{"compound": "Hf4GeC2", "space_group": "Cmcm", "system": "(131) surface", "method": "r2SCAN+rVV10", "surface energy [J/m2]": 2.39}
{"compound": "zircon-type ScPO₄", "system": "point defect Feᵢ", "method": "r2SCAN, against HSE06's band edges", "defect's donor level, below the conduction-band bottom [eV]": 1.48, "defect's acceptor level, above the valence-band top [eV]": 5.23, "defect's deepest level, from the nearer band edge [eV]": 3.21}
{"compound": "SrSc₂O₂ (107) surface", "space_group": "I4/mmm", "method": "r2SCAN+rVV10", "surface energy [J/m2]": 0.89}
{"compound": "LaGeS₃", "space_group": "P2₁/c", "method": "r2SCAN+rVV10", "net magnetic moment [μB/atom]": 0.00}
{"compound": "GdCu₄In (210) surface", "space_group": "F-43m", "method": "DFT (r2SCAN)", "surface energy [J/m2]": 1.57}
{"compound": "Hf2Nb2C3", "space_group": "R-3m", "system": "(0001) surface, sites: 2", "method": "RPA, on RPBE's structures", "adsorption energy of CO in the RPA [eV]": -2.28}
{"compound": "SiSeS", "space_group": "P21/c", "system": "interstitial Li", "method": "the study of a defect (r2SCAN+rVV10, against HSE06's band edges, with one trapped carrier's self-interaction removed)", "defect's formation energy in mid-gap, under the growth that favours it [eV]": 0.53, "interstitial's formation energy in mid-gap, from its element [eV]": -1.39}
{"compound": "Ag₂GaTe₃ (110) surface", "space_group": "Cc", "method": "DFT (r2SCAN)", "surface energy [J/m2]": 0.27}
{"compound": "RbPbI₃", "space_group": "Pnma", "method": "r2SCAN+rVV10", "volume [Å³/atom]": 42.6}
{"compound": "YMg₄Ga₂", "space_group": "P4₂/mnm", "method": "DFT (r2SCAN)", "shear modulus [GPa]": 26, "Young's modulus [GPa]": 68}
{"compound": "CrB-type LaGa (010) surface", "space_group": "Cmcm", "method": "DFT (r2SCAN)", "surface energy [J/m2]": 0.56}
{"compound": "Y₇Pd₈AuBi₈ (111) surface", "space_group": "F-43m", "method": "DFT (r2SCAN)", "surface energy [J/m2]": 1.15}
{"compound": "LuRh₃B (111) surface", "space_group": "Pm-3m", "method": "DFT-PBEsol", "work function [eV]": 4.72}
{"compound": "AgIn2AsTe2", "space_group": "I-4m2", "method": "QSGW", "theoretical band gap [eV]": 0.74}
{"compound": "scheelite-type BaMoO₄", "space_group": "I4₁/a", "method": "evGW0 from r2SCAN", "least direct gap by evGW0 [eV]": 6.96, "expt.": "optical gap = 4.5 eV (scheelite, powder, ball-milled 5 h at 500 rpm, crystallite size 24 nm, UV-Vis absorption)"}
{"compound": "Ag₂MgGeO₄", "space_group": "Pc", "method": "r2SCAN+rVV10", "shear modulus [GPa]": 20, "Young's modulus [GPa]": 56}
{"compound": "Ni₅Si₂", "space_group": "Cccm", "system": "point defect Nᵢ", "method": "DFT (r2SCAN)", "binding energy of one added N atom [eV]": -1.37, "volume that one added N atom takes up [Å³]": 7.8, "change of the cell's net moment with one N atom added [μB]": 0.00}
{"compound": "Zr₅N₂", "space_group": "C2/c", "system": "point defect Heᵢ", "method": "DFT (r2SCAN)", "binding energy of one added He atom [eV]": -2.38, "volume that one added He atom takes up [Å³]": 4.7, "change of the cell's net moment with one He atom added [μB]": 0.00}
{"compound": "BeP₂", "space_group": "C2/c", "method": "r2SCAN+rVV10", "density [g/cm³]": 2.50, "energy above competing phases [meV/atom]": -218, "cohesive energy [eV/atom]": 4.06, "expt.": "BeP2 (phase not stated): density = 2.49 g/cm³"}
{"compound": "Fe5Ge2", "space_group": "R-3m", "method": "DFT (r2SCAN)", "mean energy of a set of vacancies [eV]": -0.59}
{"compound": "Bi₂ZnB₂O₇", "space_group": "Pba2", "method": "DFT (r2SCAN)", "shear modulus [GPa]": 49, "Young's modulus [GPa]": 127}
{"compound": "V₅C₂", "space_group": "C2/m", "method": "DFT (r2SCAN)", "net magnetic moment [μB/atom]": 0.00}
{"compound": "Tl₄CdI₆", "space_group": "P4/mnc", "method": "r2SCAN+rVV10", "formation energy [eV/atom]": -0.74}
{"compound": "Li₂BaIn", "space_group": "Pmmn", "method": "DFT (r2SCAN)", "remark": "the magnetic order is undecided", "net magnetic moment [μB/atom]": 0.14}